compound	case	theory	remark	G<sub>rel</sub> of the reactant complex (RC) at 25 °C, with the infinitely separated reactants set to zero [kJ mol⁻¹]	Gibbs free energy of the first transition state (Si-O bond formation) relative to the separated reactants at 25 °C [kJ mol⁻¹]	Gibbs free energy change for forming the intermediate adduct from the separated reactants at 25 °C [kJ mol⁻¹]	free energy of the second transition state (Si–C bond breaking and hydrogen transfer) relative to the isolated reactants at 25 °C [kJ mol⁻¹]	relative free energy of the product complex (PC) at 25 °C, with the sum of the isolated reactants set to zero [kJ mol⁻¹]
Si–C bond cleavage in the SiC or SiCO cluster model Si(OH)<sub>3</sub>-CH<sub>2</sub>SiH<sub>3</sub> by OH⁻ in aqueous solution	2 extra explicit H2O, [etchant] = 1 M, associative pathway	ωB97M-V/SMD//B3LYP-D4	this method missed its lab check	-17.2	39.1	18.6	78.6	-92.1